Simulation summary

cubic HfFeH₆ (space group F4̄3m) by DFT-r2SCAN -> formation energy -0.29 eV per atom
monoclinic Er₂RhGe₂ (space group C2/m) by DFT-PBE -> formation energy -0.94 eV per atom
hexagonal Zr₂Fe₃Ga (space group P6₃/mmc) by DFT-r2SCAN -> formation energy -0.33 eV per atom
tetragonal La₂Pt₂InH₂ (space group P4/mbm) by DFT-r2SCAN -> formation energy -0.88 eV per atom
tetragonal RhSbO₄ (space group I4₁md) by DFT-PBE -> formation energy -1.07 eV per atom
sc As by DFT-PBE -> formation energy 0.12 eV per atom; vs experimental value: As (yellow): formation enthalpy = 14.6 kJ/mol (relative to gray arsenic)
Cs3K2NaSb2 (space group P2/m) by DFT-PBE -> formation energy -0.41 eV per atom
beta-Ti3Au (space group Pm-3n) by DFT-r2SCAN -> formation energy -0.39 eV per atom
CsCoVF6 (space group Imma) by r2SCAN+U -> formation energy -2.95 eV per atom
trigonal KCu₃S₂ (space group P3̄m1) by HSEsol -> formation energy -0.62 eV per atom
tetragonal Cs₂PdI₆ (space group I4/mmm), spin-paired calculation by r2SCAN+rVV10 -> formation energy -0.93 eV per atom
monoclinic NaCo₃CrS₅ (space group Cm) by DFT-r2SCAN -> formation energy -0.79 eV per atom